formula	space group	system	functional	remark	result
otherwise H-covered diamond(110)	-	reaction H(g) + CH3* → CH2* + H2(g) (abstraction by a radical) at a surface C atom, a neighbouring C bears H, 1.07 nm² cell	RPBE//r2SCAN+rVV10	not checked against measurements	adsorption energy prior to reaction, negative for binding 0.04 eV; reaction energy from separated reactants to separated products -0.63 eV; energy change from separated reactants to products still adsorbed on the surface -0.60 eV; desorption energy of the gaseous product -0.02 eV
one Pt atom adsorbed on 2% biaxially tensile-strained free-standing pristine monolayer 1H-WSe2	-	where the adatom comes to rest	r2SCAN+rVV10	this method missed its lab check	out-of-plane distance from the centre plane of the sheet 2.72 angstrom
α-cristobalite SiO2(101) with a single-silanol density of 4.9 nm⁻²	-	band of the bend of OH bonded to Hf and Si (mixed with the O-C stretch of CH3 bonded to O; one mode per cell) at the reacting site after the step O-Hf(OMe)3* + H2S → O-Hf(OMe)2(SH)* + MeOH (earlier: Hf(OMe)4 monomer binds at O-H and loses OMe as MeOH), 1.6 nm² surface cell	PBEsol	not checked against measurements; the product may have lower forms	infrared intensity per cell for polarization perpendicular to the surface 93 km/mol
the transition state of the gas-phase protolysis WBr5 + CH3OH → W(CH3O)Br4 + HBr	-	doublet path	ωB97X-D3(BJ)	-	imag. freq. (abs. value) 870 cm^-1; Hirshfeld fragment charge (first reactant) -0.10 e; net unpaired spin population on the atoms from the first reactant 1.00
ordered Ge0.25Si0.75	P-4m2	Ce_Si defect, chemically ordered alloy, 2g lattice site, coordination shell of 2 Si and 2 Ge with mean radius 2.38 Å	r2SCAN	the spin is unsure	number of unpaired electrons (q = +1) 1; number of unpaired electrons (q = -1) 1; Ce local moment for q = +1 (PAW sphere) 0.91 μB; Ce local moment for q = -1 (PAW sphere) 0.94 μB
amorphous InGaZnO4 network	-	reaction Ga-O + H2O → Ga-OH + H-O of one molecule with one Ga-O bond, one representative 1.87 Å bond, the attacked gallium having 5 O neighbours and the leaving O having 1 Ga, 2 Zn and 1 In neighbours at 103°, 106° and 131° from the bond	PBE0-D3(BJ) on r2SCAN+rVV10 geometries	the same calculation in r2SCAN+rVV10 missed its lab check on reaction energies; a learned potential made the glass; other bonds change too; the search is unsure in glasses with a metal; the attacked bond doesn't fully break	ΔE_r with respect to the isolated gas molecule and the empty glass host (exothermic if < 0) 0.14 eV
aluminum and hydrogen co-doped monoclinic HfO2 (P21/c) with cation-site and anion-site dopant fractions of 6.25% and 3.12% respectively	-	fully relaxed, single Hf30Al2O62H2 SQS	r2SCAN+rVV10	-	ECN(H) 2.3; mean bond length at H sites 2.045 angstrom
amorphous GaZnO_x (Ga/Zn = 5/1)	-	Ga atom (bonded to 4 O at 1.81 to 1.86 Å) (the lower in coupling of 2 such), pristine, quenched model 6	HSE06 on r2SCAN geometries	such values missed their lab check; a learned potential made the glass	C_Q(⁷¹Ga) -14.6 MHz
Mo(PF3)6* on the Si-terminated hexagonal MoSi2(10-11) surface	-	-	r2SCAN+rVV10//rev-vdW-DF2	the same calculation in rev-vdW-DF2 missed its lab check on binding energies	harmonic ΔG_ads at 200 °C, 10 Pa 0.79 eV; harmonic ΔG_ads at 300 °C, 10 Pa 1.06 eV; harmonic ΔG_ads at 400 °C, 10 Pa 1.34 eV
bare rutile SnO2(110)	-	ordered monolayer of the phosphonic acid C4H11O3P (R-PO(OH)2 → RPO3H* + H*, R = butyl, H* on a surface anion), 2.33 molecules per nm², 1 per cell	rev-vdW-DF2	this kind of calculation missed its lab check; sensitive to the slab's thickness; protons moved, so the layer isn't quite the equation's product	height of the monolayer's topmost atom above that of the uncoated surface, excluding hydrogen atoms 3.3 angstrom
sphalerite-structure AlN:(In,Lu) with 4.17 at.% In and 4.17 at.% Lu relative to all cations	-	fully relaxed, single Al44In2Lu2N48 SQS	PBEsol	not checked against measurements	unit-cell dimension a 4.430 angstrom
amorphous InGaO_x (In/Ga = 1/2)	-	In atom (bonded to 5 O; to 6 O without the defect; 2.54 Å from the defect) at interstitial H (charge -1; as a hydroxyl; nearest metals Ga at 2.3 Å, In at 2.5 Å, In at 2.5 Å, In at 2.8 Å and Ga at 3.1 Å)	LAK on r2SCAN geometries	such values missed their lab check, which had only other elements; a learned potential made the glass; metals trap two of the electrons, and in HSE06 such forms are almost never as stable as charge +1; includes a lasting rearrangement of the glass	¹¹⁵In quadrupolar coupling constant C_Q 217 MHz
aqueous Si(OH)2-CH2 in the ring Si(OH)2CH2(SiH2CH2)	-	unreacted, with the bond to be attacked shown as a dash	B3LYP-D4/C-PCM	-	Si(central)–C(leaving) bond length 1.874 angstrom
the gas-phase insertion Mo((CH3)3CN)2Cl2 + SiCl2 → Mo((CH3)3CN)2(SiCl3)Cl	-	-	ωB97X-D3(BJ)	-	charge on the molybdenum centre in the product by Hirshfeld partitioning 0.59 e; charge on the silicon centre in the product by Hirshfeld partitioning 0.20 e
the reaction Mo(NH2)(CO)4* → Mo(NH)(CO)4* + H* on Mo/N-terminated β-Mo2N(001)	-	-	r2SCAN+rVV10//rev-vdW-DF2	this method puts whole depositions too far uphill; a ligand is bound by another atom than usual	reaction energy for separately adsorbed reactants and products 0.41 eV
(10-10)-oriented β-Si3N4 with 4.5 NH2 and 4.5 NH surface species per nm²	-	band of the antisymmetric N-H stretch of hydrogen-bonded NH2 bonded to Si (2 modes per cell) at the reacting site before the step N-H* + SiMe3(NMe2) → N-SiMe3* + HNMe2, 1.3 nm² surface cell	r2SCAN+rVV10	such values missed their lab check in r2SCAN+rVV10; rough for a hydrogen-bonded group	0→1 transition wavenumber (Morse oscillator estimate) 3372 cm^-1
In-Ga-Zn oxide (amorphous, 1:4:1 metal atomic ratio)	-	Zn atom (bonded to 4 O; 2.76 Å from the defect) at an O vacancy holding two H (charge +2; as one H on metal and a hydroxyl; the missing O was bonded to 1 In, 1 Ga and 1 Zn; nearest metals Ga at 2.1 Å, Zn at 2.2 Å, In at 2.7 Å, Ga at 2.8 Å and Zn at 3.1 Å)	r2SCAN	not checked against measurements; a learned potential made the glass; without the cell's charged background, about 0.2 eV higher per unit of positive charge; with the core hole its sign may differ	initial-state Zn 1s core-level binding energy shift relative to the Zn average in the defect-free film -0.04 eV; Zn 1s binding energy shift in the initial-state approximation, relative to the same atom without the defect 0.48 eV
P	Cmce	cleavage on the (001) plane, black-phosphorus-type structure, axes a < c < b	r2SCAN+rVV10	this method missed its lab check; leaves out plastic flow and lattice trapping	lowest mode-I Griffith critical stress intensity K_G among all crack-front directions 0.152 MPa m^0.5; maximum Griffith mode-I fracture toughness over crack-front directions 0.288 MPa m^0.5
Ta4N5	I4/m	Ti_i migration	r2SCAN	not checked against measurements	migration energy along [001] 5.18 eV; upper-bound activation energy for migration in three dimensions 5.21 eV; dissolution energy of Ti at the rate-limiting saddle point (reference: bulk titanium) 4.06 eV
TiSi	Pnma	Au_i migration, lattice constants b < c < a	r2SCAN	-	Bader charge on Au in the most stable configuration -1.85 e; magnetic moment of the gold atom in the minimum-energy configuration 0 μB; ground-state relaxation volume 25.4 Å^3; d_min(Au-Si) in the lowest-energy configuration 2.30 angstrom; d_min(Au-Ti) in the lowest-energy configuration 2.66 angstrom
reaction 5 MoH2Cp2(g) + 3 SiH3N(CH3)2(g) → Mo5Si3(s) + 10 CpH(g) + 3 CH3NCH2(g) + 6 H2(g)	-	-	RPBE//rev-vdW-DF2	this method missed its lab check, putting depositions too far uphill	ΔE_elec of reaction -0.11 eV; reaction free energy at 200 °C with each gas at 1 bar -8.18 eV; reaction free energy at 300 °C with each gas at 1 bar -9.79 eV; reaction free energy at 400 °C with each gas at 1 bar -11.38 eV
RuOF4 adsorbed on Ru(0001) already carrying 11.8 H adatoms per square nanometre	-	supercell area of 1.02 nm²	rev-vdW-DF2	-	minimum Ru-Ru bond length between adsorbate and surface 2.50 angstrom; shortest interfacial F–Ru bond, adsorbate F to surface Ru 2.13 angstrom; shortest interfacial O–Ru bond, adsorbate O to surface Ru 1.98 angstrom; longest Ru-F bond length in the adsorbate 2.04 angstrom; length of the Ru–O bond in the adsorbed state 1.96 angstrom
monoclinic Ga2O3	-	nearest-neighbor Fe_Ga–Li_Ga pair, charge -2, spin 5/2, on the Ga site with 6 O at a mean 2.00 Å and the Ga site with 6 O at a mean 2.00 Å, about C1 symmetry, nucleus: O with 2 Ga at 1.81 to 1.93 Å, 1 Fe at 2.01 Å and 1 Li at 2.28 Å, 2.01 Å from the atom with the most spin	r2SCAN on HSE06 geometries	in a test radical the isotropic part was over 25% off the all-electron value	isotropic hyperfine interaction with the oxygen-17 nucleus -15.0 MHz; anisotropic ¹⁷O hyperfine coupling constant b (A∥ = a + 2b) -2.60 MHz
amorphous In-Zn oxide (In:Zn = 1:3)	-	O atom (bonded to 1 In and 3 Zn; 3.43 Å from the defect) at an O vacancy holding one H (charge +1; as H on metal; the missing O was bonded to 1 In and 3 Zn; nearest metals Zn at 1.8 Å, Zn at 2.0 Å, In at 2.4 Å, Zn at 2.5 Å and Zn at 3.0 Å)	r2SCAN	not checked against measurements; a learned potential made the glass; without the cell's charged background, about 0.2 eV higher per unit of positive charge; with the core hole its sign may differ	initial-state O 1s core-level binding energy shift relative to the O average in the defect-free film 0.12 eV; O 1s binding energy shift in the initial-state approximation, relative to the same atom without the defect 0.06 eV